First-principles data

Q: What does r²SCAN+rVV10 give for monoclinic YTaO4 (001) covered by rhombohedral BiAlO3 (11-20)?
A: The work of separation is 1.59 J/m² and the interface dipole is -2.14 eV.